r2SCAN run on monoclinic ZrSi2O6 (C2/c) finished: ΔHf = -3.23 eV/atom